According to DFT (PBEsol), O_N in the TiN(001)–m-HfO2(010)–TiN(001) capacitor stack (in the electrode, 4.2 Å from interface 2, coordinated by 6 Ti, 9.4×10¹³ cm⁻²) (remark: one site in one model) has a Bader charge on O of -1.40 e.